First-principles data

bare InAs(110), surface As atom (bonded to H and 3 In; 0.4 Å below the adsorbate-free surface's top heavy atom) beside the adsorbed product of the step H2 → H* + H* (H2 dissociates at a bond to H), coverage 0.64 per nm² by PBEsol ΔSCF on r2SCAN+rVV10 geometries (remark: its lab check passed, but had no case like this; its calibration, in a metal, may not carry over; the product may have lower forms) -> As 3d5/2 core-level binding energy (CLBE, from the surface's pre-adsorption vacuum level, aligned to one measured peak) 46.03 eV
pristine tungsten (110) substrate, As atom (bonded to 3 H, and to W of the surface) of intact adsorbed AsH3, coverage 0.88 per nm² by RPBE ΔSCF on r2SCAN+rVV10 geometries (remark: its lab check passed, but had no case like this; its calibration, in a metal, may not carry over; at best metastable, as a reacted form is lower) -> As 3d5/2 binding energy (referenced to the Fermi level, calibrated to one measured line) 42.42 eV
clean (001) face of HfO₂ in the monoclinic phase, As atom (bonded to 3 H, and to Hf of the surface) of intact adsorbed AsH3, coverage 0.95 per nm² by HSE06 ΔSCF on r2SCAN+rVV10 geometries (remark: its lab check passed, but had no case like this; the surface is metastable, as it has a lower form; its calibration, in a metal, may not carry over) -> As 3d5/2 core-level binding energy (CLBE, from the surface's pre-adsorption vacuum level, aligned to one measured peak) 48.85 eV